Calculated properties

When CaInN (P4/nmm) is calculated with r2SCAN, the magnetic moment per atom is 0.0 Bohr magnetons per atom.
When MgAl<sub>2</sub>Te<sub>4</sub> (Pc) is calculated with r2SCAN+rVV10, the magnetic moment per atom is 0.0 Bohr magnetons per atom.
We ran r2SCAN on Nb2Fe3Al3 (R-3m) and found that its magnetic moment per atom is 0.0 Bohr magnetons per atom.
When RbCu2Ga3O6 (R-3m) is calculated with r2SCAN, the magnetic moment per atom is 0.0 Bohr magnetons per atom.
When cubic perovskite SrSiO<sub>3</sub> is calculated with r2SCAN, the magnetic moment per atom is 0.0 Bohr magnetons per atom.
When La<sub>3</sub>YO<sub>6</sub> (Ibca) is calculated with PBE0, the magnetic moment per atom is 0.0 Bohr magnetons per atom.
We ran r2SCAN on Ti<sub>10</sub>V<sub>2</sub>Mo<sub>4</sub>N<sub>15</sub> (I4/mmm) and found that its magnetic moment per atom is 0.0 Bohr magnetons per atom.
We ran r2SCAN on ScFe<sub>2</sub>Si<sub>2</sub> (I4/mmm) and found that its magnetic moment per atom is 1.0 Bohr magnetons per atom.
We ran r2SCAN on Li6CdGe3Te2Se4S4 (P1) and found that its magnetic moment per atom is 0.0 Bohr magnetons per atom.
When Sc<sub>5</sub>PdGe<sub>2</sub> (Cmcm) is calculated with revTPSS, the magnetic moment per atom is 0.0 Bohr magnetons per atom.
We ran r2SCAN+rVV10 on RaTa<sub>18</sub>Mo<sub>16</sub>As<sub>4</sub> (P4/mmm) and found that its magnetic moment per atom is 0.0 Bohr magnetons per atom.
When RbPd2 (Fd-3m) is calculated with r2SCAN, the magnetic moment per atom is 0.0 Bohr magnetons per atom.